Simulation summary

| Formula | Case | Functional | Remark | Energy relative to AbC AbbA stacking [meV per unit cell] | Interlayer gap Δz between the interfacial atomic planes [angstrom] |
|---|---|---|---|---|---|
| bilayer of GaSe-type Ga2SSe (S-Ga-Ga-Se from the bottom) on HfS2 in AbC CaaC stacking | sites lettered from the bottom, anions in capitals, strained to a common lattice | rev-vdW-DF2 | not checked against measurements; sensitive to the choice of valence shells | 72.02 | 3.609 |